Calculated properties

- wurtzite-type AlN with magnesium substituted on 8.33% and vanadium on 4.17% of the cation sites, stress-free, one quasi-random Al42Mg4V2N48 cell, uniform polarization reversal through the layered hexagonal structure: DFT (LDA) (remark: the same calculation in r2SCAN+rVV10 missed its lab check; real films switch at far lower fields) intrinsic E$_c$ from the steepest slope of the path (forward) 21.9 MV/cm, homogeneous-switching coercive field from the path's steepest slope, backward 22.2 MV/cm
- polar Pca2₁ phase of ZrO$_2$ with 6.25 cat.% Al and 6.25 cat.% Ta, (001) film at -2% biaxial strain, one quasi-random Zr28Al2Ta2O64 cell, uniform polarization reversal with oxygen crossing the cation planes, through Pbcm: DFT (r2SCAN) (remark: the same calculation in r2SCAN+rVV10 missed its lab check; real films switch at far lower fields) intrinsic E$_c$ from the steepest slope of the path (forward) 12.9 MV/cm, homogeneous-switching coercive field from the path's steepest slope, backward 13.8 MV/cm
- polar orthorhombic (Pca21) Hf0.5Zr0.5O2 with Ba on 3.12% of the cation sites and compensating vacancies on 1.56% of the O sites, (001) film at -1% biaxial strain, one quasi-random Zr16Hf15BaO63 cell, uniform polarization reversal with the polar and spacer layers swapping roles: DFT-PBEsol (remark: the same calculation in r2SCAN+rVV10 missed its lab check; real films switch at far lower fields) intrinsic E$_c$ from the steepest slope of the path (forward) 12.5 MV/cm, homogeneous-switching coercive field from the path's steepest slope, backward 10.2 MV/cm
- wurtzite-type AlN with calcium substituted on 16.7% and titanium on 16.7% of the cation sites, (0001) film at 0% biaxial strain, one quasi-random Al32Ca8Ti8N48 cell, uniform polarization reversal through the layered hexagonal structure: r2SCAN+rVV10 (remark: this method missed its lab check; real films switch at far lower fields) intrinsic E$_c$ from the steepest slope of the path (forward) 31.2 MV/cm, homogeneous-switching coercive field from the path's steepest slope, backward 29.6 MV/cm
- polar Pca2₁ ZrO$_2$ with cation-site Sc and anion-site Cl fractions of 6.25% and 3.12% respectively, stress-free, one quasi-random Zr30Sc2O62Cl2 cell, uniform polarization reversal with oxygen crossing the cation planes, through Pbcm: r2SCAN+rVV10 (remark: this method missed its lab check; real films switch at far lower fields) intrinsic E$_c$ from the steepest slope of the path (forward) 12.1 MV/cm, homogeneous-switching coercive field from the path's steepest slope, backward 11.7 MV/cm
- oxygen-deficient ferroelectric o-phase ZrO$_2$ (Pca2_1), uncompensated, O-site vacancy fraction 1.56%, (111) film at 0% biaxial strain, Zr32O63 cell, uniform polarization reversal through the tetragonal structure: DFT (LDA) (remark: the same calculation in r2SCAN+rVV10 missed its lab check; real films switch at far lower fields) intrinsic E$_c$ from the steepest slope of the path (forward) 11.1 MV/cm, homogeneous-switching coercive field from the path's steepest slope, backward 11.5 MV/cm
- polar orthorhombic (Pca21) HfO2 with Y on 6.25% of the cation sites and compensating vacancies on 1.56% of the O sites, (111) film at -2% biaxial strain, one quasi-random Hf30Y2O63 cell, uniform polarization reversal with oxygen crossing the cation planes, through Pbcm: DFT-PBEsol (remark: the same calculation in r2SCAN+rVV10 missed its lab check; real films switch at far lower fields) intrinsic E$_c$ from the steepest slope of the path (forward) 17.4 MV/cm, homogeneous-switching coercive field from the path's steepest slope, backward 16.9 MV/cm
- polar o-phase Hf$_{0.5}$Zr$_{0.5}$O$_2$ (Pca21, No. 29) with anion-site fractions of 3.12% N and 3.12% F, stress-free, one quasi-random Hf16Zr16O60N2F2 cell, uniform polarization reversal with the polar and spacer layers swapping roles: DFT (LDA) (remark: the same calculation in r2SCAN+rVV10 missed its lab check; real films switch at far lower fields) intrinsic E$_c$ from the steepest slope of the path (forward) 14.7 MV/cm, homogeneous-switching coercive field from the path's steepest slope, backward 7.2 MV/cm
- polar Pca2₁ Hf$_{0.5}$Zr$_{0.5}$O$_2$ with cation-site Sc and anion-site H fractions of 3.12% and 1.56% respectively, stress-free, one quasi-random Zr16Hf15ScO63H cell, uniform polarization reversal with the polar and spacer layers swapping roles: r2SCAN+rVV10 (remark: this method missed its lab check; another path to the same state is lower; real films switch at far lower fields) intrinsic E$_c$ from the steepest slope of the path (forward) 17.8 MV/cm, homogeneous-switching coercive field from the path's steepest slope, backward 16.7 MV/cm
- polar orthorhombic Hf$_{0.5}$Zr$_{0.5}$O$_2$ (space group 29) with cation-site Be at 3.12% and compensating O vacancies on 1.56% of the O sublattice, (111) film at +2% biaxial strain, one quasi-random Zr16Hf15BeO63 cell, uniform polarization reversal with the polar and spacer layers swapping roles: DFT-PBEsol (remark: the same calculation in r2SCAN+rVV10 missed its lab check; another path to the same state is lower; real films switch at far lower fields) intrinsic E$_c$ from the steepest slope of the path (forward) 31.2 MV/cm, homogeneous-switching coercive field from the path's steepest slope, backward 13.1 MV/cm
- polar orthorhombic (Pca21) ZrO2 with Ca on 3.12% of the cation sites and W on 3.12% of the cation sites, stress-free, one quasi-random Zr30CaWO64 cell, uniform polarization reversal through the tetragonal structure: r2SCAN+rVV10 (remark: this method missed its lab check; real films switch at far lower fields) intrinsic E$_c$ from the steepest slope of the path (forward) 9.7 MV/cm, homogeneous-switching coercive field from the path's steepest slope, backward 7.7 MV/cm
- polar orthorhombic (Pca21) Hf0.5Zr0.5O2 with Zn on 3.12% of the cation sites and compensating vacancies on 1.56% of the O sites, (001) film at 0% biaxial strain, one quasi-random Zr16Hf15ZnO63 cell, uniform polarization reversal with oxygen crossing the cation planes, through Pbcm: DFT (LDA) (remark: the same calculation in r2SCAN+rVV10 missed its lab check; real films switch at far lower fields) intrinsic E$_c$ from the steepest slope of the path (forward) 16.3 MV/cm, homogeneous-switching coercive field from the path's steepest slope, backward 16.3 MV/cm
- Hf$_{0.5}$Zr$_{0.5}$O$_2$ in the polar orthorhombic Pca2_1 structure with Sr replacing 3.12% of the cations and O vacancies on 1.56% (compensating) and 1.56% (uncompensated) of the O sites, stress-free, one quasi-random Zr16Hf15SrO62 cell, uniform polarization reversal through the tetragonal structure: DFT-PBEsol (remark: the same calculation in r2SCAN+rVV10 missed its lab check; real films switch at far lower fields) intrinsic E$_c$ from the steepest slope of the path (forward) 9.7 MV/cm, homogeneous-switching coercive field from the path's steepest slope, backward 7.7 MV/cm
- wurtzite-type GaN with strontium substituted on 8.33% and silicon on 8.33% of the cation sites, stress-free, one quasi-random Ga40Sr4Si4N48 cell, uniform polarization reversal through the layered hexagonal structure: DFT (r2SCAN) (remark: the same calculation in r2SCAN+rVV10 missed its lab check; real films switch at far lower fields) intrinsic E$_c$ from the steepest slope of the path (forward) 46.2 MV/cm, homogeneous-switching coercive field from the path's steepest slope, backward 48.7 MV/cm
- wurtzite BeO containing 16.7 at.% magnesium relative to total cations, stress-free, one quasi-random Be40Mg8O48 cell, uniform polarization reversal through the layered hexagonal structure: DFT-PBEsol (remark: the same calculation in r2SCAN+rVV10 missed its lab check; real films switch at far lower fields) intrinsic E$_c$ from the steepest slope of the path (forward) 40.1 MV/cm, homogeneous-switching coercive field from the path's steepest slope, backward 39.5 MV/cm
- polar orthorhombic (Pca21) Hf0.5Zr0.5O2 with Sn on 6.25% of the cation sites, (001) film at +2% biaxial strain, one quasi-random Hf15Zr15Sn2O64 cell, uniform polarization reversal with the polar and spacer layers swapping roles: DFT (r2SCAN) (remark: the same calculation in r2SCAN+rVV10 missed its lab check; real films switch at far lower fields) intrinsic E$_c$ from the steepest slope of the path (forward) 26.3 MV/cm, homogeneous-switching coercive field from the path's steepest slope, backward 29.5 MV/cm
- polar orthorhombic (Pca21) HfO$_2$ with Sn on 6.25% of the cation sites, (111) film at 0% biaxial strain, one quasi-random Hf30Sn2O64 cell, uniform polarization reversal through the tetragonal structure: DFT (LDA) (remark: the same calculation in r2SCAN+rVV10 missed its lab check; real films switch at far lower fields) intrinsic E$_c$ from the steepest slope of the path (forward) 20.3 MV/cm, homogeneous-switching coercive field from the path's steepest slope, backward 19.7 MV/cm
- polar Pca2₁ phase of ZrO$_2$ with 3.12 cat.% Si and 3.12 cat.% Ti, stress-free, one quasi-random Zr30SiTiO64 cell, uniform polarization reversal with the polar and spacer layers swapping roles: r2SCAN+rVV10 (remark: this method missed its lab check; the polar phase is strongly distorted; the path passes a structure below both polar states; real films switch at far lower fields) intrinsic E$_c$ from the steepest slope of the path (forward) 3.5 MV/cm, homogeneous-switching coercive field from the path's steepest slope, backward 3.7 MV/cm
- polar Pca2₁ phase of Hf$_{0.5}$Zr$_{0.5}$O$_2$ with 6.25 cat.% Mg and 12.5 cat.% Ta, stress-free, one quasi-random Hf13Zr13Ta4Mg2O64 cell, uniform polarization reversal through the tetragonal structure: r2SCAN+rVV10 (remark: this method missed its lab check; the tetragonal structure is distorted; real films switch at far lower fields) intrinsic E$_c$ from the steepest slope of the path (forward) 10.6 MV/cm, homogeneous-switching coercive field from the path's steepest slope, backward 13.1 MV/cm
- polar Pca2₁ phase of HfO$_2$ with 6.25 cat.% Sc and 3.12 cat.% W, stress-free, one quasi-random Hf29Sc2WO64 cell, uniform polarization reversal with the polar and spacer layers swapping roles: DFT (r2SCAN) (remark: the same calculation in r2SCAN+rVV10 missed its lab check; another path to the same state is lower; real films switch at far lower fields) intrinsic E$_c$ from the steepest slope of the path (forward) 20.2 MV/cm, homogeneous-switching coercive field from the path's steepest slope, backward 18.3 MV/cm
- polar orthorhombic (Pca21) ZrO$_2$ with Ti on 12.5% of the cation sites, (001) film at 0% biaxial strain, one quasi-random Zr28Ti4O64 cell, uniform polarization reversal with oxygen crossing the cation planes, through Pbcm: r2SCAN+rVV10 (remark: this method missed its lab check; real films switch at far lower fields) intrinsic E$_c$ from the steepest slope of the path (forward) 11.8 MV/cm, homogeneous-switching coercive field from the path's steepest slope, backward 11.9 MV/cm
- w-ZnO with 4.17% Si and 4.17% compensating vacancies on the cation sublattice, stress-free, one quasi-random Zn44Si2O48 cell, uniform polarization reversal through the layered hexagonal structure: DFT (r2SCAN) (remark: the same calculation in r2SCAN+rVV10 missed its lab check; real films switch at far lower fields) intrinsic E$_c$ from the steepest slope of the path (forward) 19.9 MV/cm, homogeneous-switching coercive field from the path's steepest slope, backward 19.9 MV/cm
- w-Al$_{0.67}$Sc$_{0.33}$N with 4.17% P on the anion sublattice, stress-free, one quasi-random Al32Sc16P2N46 cell, uniform polarization reversal through the layered hexagonal structure: DFT-PBEsol (remark: the same calculation in r2SCAN+rVV10 missed its lab check; real films switch at far lower fields) intrinsic E$_c$ from the steepest slope of the path (forward) 20.7 MV/cm, homogeneous-switching coercive field from the path's steepest slope, backward 22.7 MV/cm
- polar orthorhombic Hf$_{0.5}$Zr$_{0.5}$O$_2$ (space group 29) with cation-site Mg at 6.25% and compensating O vacancies on 3.12% of the O sublattice, (111) film at +2% biaxial strain, one quasi-random Hf15Zr15Mg2O62 cell, uniform polarization reversal through the tetragonal structure: DFT (LDA) (remark: the same calculation in r2SCAN+rVV10 missed its lab check; the tetragonal structure is distorted; real films switch at far lower fields) intrinsic E$_c$ from the steepest slope of the path (forward) 7.0 MV/cm, homogeneous-switching coercive field from the path's steepest slope, backward 9.5 MV/cm